formula; space group; case; method; remark; result
wurtzite polymorph of GaN with As substituting for 2.08 of every 100 anions; -; Ga48N47As periodic cell, no epitaxial constraint, relaxed lattice; r²SCAN+rVV10; not checked against measurements; "lattice parameter a 3.193 Å; unit-cell parameter c 5.203 Å"
gas-phase reaction Ta(OEt)5 + H2 → TaH(OEt)4 + EtOH; -; -; PBE0-D3(BJ); -; "absolute wavenumber of the transition state's imaginary normal mode 1088 cm^-1; interatomic distance of the breaking hydrogen-hydrogen bond in the transition structure 1.021 Å; interatomic distance between tantalum and oxygen in the transition state, for the bond that breaks 2.180 Å; d(O-H) of the forming bond in the transition state 1.239 Å; d(Ta-H) of the forming bond in the transition state 2.032 Å"
gaseous tBuCl; -; name: tert-butyl chloride; B2GP-PLYP-D3(BJ)//ωB97X-D3(BJ); the ion is at best metastable; adiabatic ionisation energy 10.30 eV
loss of one Si atom from adsorbed SiCH3 to the Ru(0001) surface, leaving CH3* and Si*; -; -; rev-vdW-DF2; this method missed its lab check; activation energy (Ea) relative to the adsorbed reactant state 1.11 eV
gas-phase reaction Ni(acnac)2 → Ni(acnac) + acnac; -; acnac: 4-methylamino-3-penten-2-onato; a collision-limit estimate on PBE0-D3(BJ); "not checked against measurements; a ground state's spin is unsure"; "log10 of the upper limit to the high-pressure-limit rate constant (s⁻¹) at 200 °C -18.9; log10 of the upper limit to the high-pressure-limit rate constant (s⁻¹) at 300 °C -11.9; log10 of the upper limit to the high-pressure-limit rate constant (s⁻¹) at 400 °C -7.1"
Al7BN8; Cm; Sn_B, ordered alloy, elemental reference states for all atomic chemical potentials; r²SCAN with HSE06 band edges; "not converged with the cell's size; not checked against measurements"; "defect formation energy at mid-gap 1.21 eV; stable charge state q at midgap EF 1 e"
copper interstitial in amorphous W2N; -; seeded in the largest open-volume sites and relaxed, site-averaged; PBEsol on r²SCAN geometries; "the same calculation in r2SCAN missed its lab check; a learned potential made the glass; other atoms move most in some hops; the glass settled further at some sites; a lower path may be missing; single hops understate the barrier to diffusion"; "min Em (single hop) 0.97 eV; dissolution energy at the saddle point of the lowest-barrier hop, relative to bulk Cu 1.66 eV"
α-cristobalite SiO2(101) with 4.9 single silanols per nm²; -; "etch step (*O)3ZrF + H2O(g) → (*O)2ZrF(OH)···*OH (H2O adding across the Zr-O back bond; Zr in place of the reacting Si atom), 1.63 nm² cell"; r²SCAN+rVV10; charges from the smooth valence density; "sum of the Bader charges of the atoms from the gas phase at the TS 0.01 e; total Bader charge of the gas-derived atoms in the adsorbed product state 0.05 e"
antipolar orthorhombic Pbca ZrO2 with a calcium cation fraction of 3.12% and a compensating oxygen-vacancy concentration of 1.56% of O sites; -; Zr31CaO63 SQS supercell, one configuration, matched to the polar phase's (111) plane at -2% biaxial strain, own lowest-energy orientation; HSE06 on r²SCAN+rVV10 geometries; not checked against measurements; "highest occupied energy level vs. that of the ferroelectric Pca2_1 film, aligned on the anions -0.13 eV; ΔEC relative to the polar Pca21 film (aligned at the anions) 0.04 eV"
amorphous 1:1:4 indium-gallium-zinc oxide; -; O atom (bonded to 2 Ga and 2 Zn at 1.87 to 2.25 Å), quenched structure 2, no defects; r²SCAN with semicore states; "such values missed their lab check; a learned potential made the glass"; C_Q(¹⁷O) 3.94 MHz
gaseous Ru(OH)2F4; -; -; PW6B95-D3(BJ)//ωB97X-D3(BJ); "the singlet is spin-contaminated, so the true gap may be twice this; spin-contaminated"; energy of the singlet state with respect to the triplet state 10.8 kJ mol⁻¹
H abstraction from Rh(acac)3* by the Rh(211) surface to form Rh(CH3C(O)CHC(CH2)O)(acac)2* and H*; -; acac: acetylacetonate; optB88-vdW//rev-vdW-DF2; the same calculation in rev-vdW-DF2 missed its lab check; "activation energy (Ea) relative to the adsorbed reactant state 0.62 eV; ETS relative to the gas-phase reactant -2.36 eV"
cubic diamond (Fd-3m) with 1.56% substitution of C by B (dopant density 2.8×10²¹ cm⁻³); -; periodic neutral impurities, r2SCAN lattice of the undoped host, spin-orbit coupling neglected; TASK on r²SCAN geometries; the same calculation in HSE06 missed its lab check; "rigid-band m*_opt of the dopant-free host at matched hole concentration 0.465 m_0; ħω_p (unscreened, undoped host in the RBA, equal hole density) 2.87 eV"
β-Si3N4(0001) (NH2: 6.0 nm⁻², NH: 6.0 nm⁻²); -; "band of the Si-N stretch of NH2 bonded to Si (mixed with the motion of the slab's own bonds; one mode per cell) at the reacting site after the step N-H* + SiMe3(NMe2) → N-SiMe2(NMe2)* + CH4, cell area 1.5 nm²"; DFT-PBEsol; the product may have lower forms; average interatomic distance in the bonds that stretch 1.723 Å
tetragonal P42/nmc Hf0.5Zr0.5O2 with Mg substituting 3.12% of the cation sites and charge-compensating vacancies on 1.56% of the O sites; -; Zr16Hf15MgO63 SQS supercell, one configuration, matched to the polar phase's (001) plane at -1% biaxial strain, own lowest-energy orientation; DFT-PBEsol; the same calculation in r2SCAN+rVV10 missed its lab check; energy relative to the polar orthorhombic Pca2_1 film 35.7 meV per formula unit
molybdenite (MoS2); P63/mmc; H_i, 2H phase, at the experimental lattice parameters, q = -1; DFT-r2SCAN; -; "S Bader charge averaged over 2 atoms located 3.6 Å from the center of the defect -0.64 e; Bader atomic charge at a single S site (distance to defect centre: 3.7 Å) -0.62 e; Bader atomic charge at a single Mo site (distance to defect centre: 3.8 Å) 1.24 e; Mo Bader charge averaged over 2 atoms located 4.1 Å from the center of the defect 1.24 e; Bader atomic charge at a single Mo site (distance to defect centre: 4.2 Å) 1.16 e; Bader atomic charge at a single S site (distance to defect centre: 4.4 Å) -0.66 e"
adsorbate-free Mo(110); -; "reaction SiH2* → SiH* + H* (further dissociation; following SiH4 → SiH3* + H* and then SiH3* → SiH2* + H*; the grafted Si is bonded to four Mo of the surface), 1.12 nm² surface cell"; r²SCAN+rVV10; -; "TS bond length of the Si–H bond that is cleaved 1.84 Å; minimum possible magnitude of the imaginary frequency at the saddle point 280 cm^-1"
H-covered Si(100)-p(2×1) with all dimers doubly occupied (one H per dimer Si); -; "O atom (in CO; bonded to C) of reacted CO (inserted into a surface Si-Si bond), surface concentration Γ = 0.85 nm⁻²"; HSE06 ΔSCF on r²SCAN+rVV10 geometries; "not checked against measurements; other products may be lower; less sure, as electrons probably drifted into a level that the hole pulls down"; O 1s BE shift (reference: O attached to C in CO vapor) -7.05 eV
low-density amorphous InGaZnO4 (4.75 g/cm³); -; "In atom (bonded to 5 O; 3.33 Å from the defect) at interstitial H (charge -1; as H on metal; nearest metals In at 1.7 Å, In at 3.0 Å, Ga at 3.2 Å, In at 3.3 Å and Zn at 3.6 Å)"; LAK on r²SCAN geometries; "such values missed their lab check, which had only other elements; a learned potential made the glass; usually not the lowest form at this charge"; ¹¹⁵In quadrupolar coupling constant C_Q 221 MHz
decomposition of chemisorbed or physisorbed Ti(CH3) to surface-bound Ti(CH2) and H on N/Ti-terminated TiN(100); -; -; harmonic transition-state theory on RPBE//rev-vdW-DF2; "the program warned about an electronic state; the barrier may be too low, as DFT didn't follow the whole path"; "decadic logarithm of the forward rate coefficient in s⁻¹ at 200 °C 5.9; decadic logarithm of the forward rate coefficient in s⁻¹ at 300 °C 7.3; decadic logarithm of the forward rate coefficient in s⁻¹ at 400 °C 8.3; log10 of the reverse rate constant in s⁻¹ at 300 °C, per site at unit coverages 13.1"
amorphous 1:3:6 indium-gallium-zinc oxide; -; "O atom (bonded to 3 Zn; 2.97 Å from the defect) at an O vacancy holding one H (charge -1; as H on metal; the missing O was bonded to 2 Ga and 2 Zn; nearest metals Ga at 1.3 Å, Zn at 1.8 Å, Zn at 2.0 Å, Zn at 3.1 Å and Ga at 3.6 Å)"; DFT-r2SCAN; "not checked against measurements; a learned potential made the glass; metals trap two of the electrons, and in HSE06 such forms are almost never as stable as charge +1; includes a lasting rearrangement of the glass; without the cell's charged background, about 0.2 eV higher per unit of positive charge; with the core hole its sign may differ"; "ΔEB(O 1s, initial state) with respect to the pristine-film O average -0.76 eV; change in the atom's initial-state O 1s binding energy on introducing the defect -0.07 eV"
vacancy of O at the head-to-tail 90° domain wall on (011) in polar orthorhombic (Pca21) HfO2; -; a twin that exchanges b and c, by the operation (a,c,b), charge +2, defect at (0.25, 0.75, 0.75) of the non-polar parent's cell, 3-fold O site, one defect per 74 Å² of wall; LDA on r²SCAN+rVV10 geometries; "not checked against measurements; the periodic cell distorts the wall's potential step; a lower state, in which the wall leaves or distant rows reverse, isn't counted; the wall slides freely from some places; uncorrected for its images' field, which can attract the wall"; defect–domain-wall binding energy (positive = attractive) 0.869 eV
Bi(01-12) surface; R-3m; A7 structure, 16.6 Å slab, relaxed in the 1×1 cell, cut between atomic planes 3.07 Å apart, for the outermost Bi atom; DFT-r2SCAN; may depend on the slab's thickness; "vertical shift from the bulk lattice site (positive towards the vacuum) -0.31 Å; magnitude of the lateral shift from the unrelaxed bulk position 0.62 Å; Bader effective charge Q -0.01 e; d_min(Bi-Bi) 3.03 Å"
thermal ALD cycle Ni(CH2CHCH2)2 → purge → Al(CH3)3 → purge → H2 → purge for NiAl on the Al/Ni-terminated (110) surface of NiAl; -; doses: 10 Pa for 2 s then 100 Pa for 10 s then 100 Pa for 10 s, with 5 s purges; a mean-field microkinetic model on optB88-vdW//rev-vdW-DF2 (worse than guessing on published processes); "this model missed its lab check; growth from the precursor alone may be false; the model has no sink for the precursor's carbon, so any that stays limits growth; self-limited growth, off the film's composition, with solid C favoured"; "net number of Al atoms deposited per unit area per cycle at 300 °C 7.2 atoms/nm²; net number of Ni atoms deposited per unit area per cycle at 300 °C 4.8 atoms/nm²; net number of Al atoms deposited per unit area per cycle at 400 °C 4.9 atoms/nm²; net number of Ni atoms deposited per unit area per cycle at 400 °C 2.9 atoms/nm²"